tetragonal Ba2Ag4SbAs3 [P-4m2, tetragonal] was studied in HSE, where its density of states within about 0.4 eV of the Fermi level equals 0.251 states/eV per atom.
Within HSEsol, monoclinic Ga4N2PAs [Cm, monoclinic] is found to have a density of states within about 0.4 eV of the Fermi level of 0.065 states/eV per atom.
The neutral Ta vacancy (site 1 of 2) in tetragonal ZrTa3C4 [I4/mmm, tetragonal] (40-atom cell) was studied in r²SCAN, where its density of states within about 0.4 eV of the Fermi level equals 0.244 states/eV per atom.
Within vdW-DF2, orthorhombic PtSi [Pnma] is found to have a density of states within about 0.4 eV of the Fermi level of 0.253 states/eV per atom.
Within GGA-PBEsol, a neutral Ti-on-Ir antisite (site 3 of 3) in tetragonal La2TiIr4P3 [P-4m2, tetragonal] (30-atom cell) is found to have a density of states within about 0.4 eV of the Fermi level of 0.635 states/eV per atom.
Si replacing Al (next to 6 Al, 2 Cu, 2 Ti and 2 W) in orthorhombic Ti2WCuAl8 [Amm2, orthorhombic] (1 in 24) was studied in HSE, where its density of states within about 0.4 eV of the Fermi level equals 0.343 states/eV per atom.
Ni replacing Cr in monoclinic CrWN2 [Cm, monoclinic] (1 in 8) was studied in r²SCAN, where its density of states within about 0.4 eV of the Fermi level equals 0.320 states/eV per atom, its spin polarisation near the Fermi level equals -5.93 %, its net spin moment of the cell equals 3.393 μB and its largest spin moment on one atom equals 2.936 μB.
cubic CaYAuSn [F-43m, cubic] was studied in SCAN+rVV10, where its density of states within about 0.4 eV of the Fermi level equals 0.354 states/eV per atom.
A neutral Ge interstitial in tetragonal ordered Sn0.4Ge0.6 [I4_1, tetragonal] (30-atom cell) was studied in GGA-PBEsol, where its density of states within about 0.4 eV of the Fermi level equals 0.225 states/eV per atom.
tetragonal VFe4Ga3 [I4/mmm, tetragonal] was studied in v2-sregTM, where its density of states within about 0.4 eV of the Fermi level equals 0.796 states/eV per atom, its spin polarisation near the Fermi level equals -43.01 % and its largest spin moment on one atom equals 0.322 μB.
Within r²SCAN, hexagonal TaCrAlC [P-6m2, hexagonal] is found to have a density of states within about 0.4 eV of the Fermi level of 0.419 states/eV per atom, a spin polarisation near the Fermi level of 20.09 % and a largest spin moment on one atom of 1.958 μB.
A neutral Ga-on-Pt antisite (site 3 of 3) in orthorhombic La2YPt4Ga3 [C222, orthorhombic] (30-atom cell) was studied in HLE17 (remark: doubtful: the average over energy may be far from the value at the Fermi level itself, and can even change the other way), where its density of states within about 0.4 eV of the Fermi level equals 1.116 states/eV per atom.
hexagonal HfRh3Ge2 [P6_3/mmc, hexagonal] was studied in GGA-PBEsol, where its density of states within about 0.4 eV of the Fermi level equals 0.334 states/eV per atom, its shear modulus (Hill average) equals 78.31 GPa, its Young's modulus (Hill average) equals 209.2 GPa, its elastic constant C11 equals 343.4 GPa, its elastic constant C12 equals 186.7 GPa and its elastic constant C13 equals 140.1 GPa.
As replacing Se in tetragonal Cu2PdGeSe4 [I-42m, tetragonal] (1 in 16) was studied in r2SCAN+rVV10, where its density of states within about 0.4 eV of the Fermi level equals 0.522 states/eV per atom.
Al replacing Pd in orthorhombic TaPd2 [Immm, orthorhombic] (1 in 18) was studied in HSE, where its density of states within about 0.4 eV of the Fermi level equals 0.433 states/eV per atom.
Sb replacing S (next to 3 Mo) in trigonal TaMoSSe3 [P3m1, trigonal] (1 in 6) was studied in optB88-vdW, where its density of states within about 0.4 eV of the Fermi level equals 0.494 states/eV per atom.
The neutral Ni vacancy in rhombohedral Mg2Ni3As [R-3m, rhombohedral] (24-atom cell) was studied in AM05, where its density of states within about 0.4 eV of the Fermi level equals 0.507 states/eV per atom.
A neutral Ni vacancy (site 1 of 3) in V3Ni5 [Pbam] (32-atom cell) was studied in HISS, where its density of states within about 0.4 eV of the Fermi level equals 0.558 states/eV per atom.
tetragonal TiNbAl2 [I-4m2, tetragonal] was studied in r²SCAN, where its density of states within about 0.4 eV of the Fermi level equals 0.605 states/eV per atom.
Within LAK, trigonal ZrTiVN3 [P3m1, trigonal] is found to have a density of states within about 0.4 eV of the Fermi level of 0.548 states/eV per atom.
Ga replacing Ni in tetragonal HfNi2Si2 [I4/mmm, tetragonal] (1 in 10) was studied in r2SCAN+rVV10, where its density of states within about 0.4 eV of the Fermi level equals 0.410 states/eV per atom.
Within GGA-PBEsol, Fe replacing Pt (site 3 of 3) in tetragonal NbV4Pt5 [P4/mmm, tetragonal] (10% Fe) is found to have a density of states within about 0.4 eV of the Fermi level of 0.856 states/eV per atom.
orthorhombic LaPtGe2 [Cmcm, orthorhombic] was studied in HSE, where its density of states within about 0.4 eV of the Fermi level equals 0.308 states/eV per atom, its shear modulus (Hill average) equals 52.19 GPa, its Young's modulus (Hill average) equals 135.0 GPa, its Poisson's ratio (Hill average) equals 0.293, its longitudinal speed of sound in a polycrystal equals 4.336 km/s and its transverse speed of sound in a polycrystal equals 2.346 km/s.
The neutral Ba vacancy (site 2 of 3) in rhombohedral Ba3Mn2CoO9 [R3m, rhombohedral] (30-atom cell) was studied in HSE, where its density of states within about 0.4 eV of the Fermi level equals 0.045 states/eV per atom, its spin polarisation near the Fermi level equals -99.88 %, its net spin moment of the cell equals 4 μB and its largest spin moment on one atom equals 2.700 μB.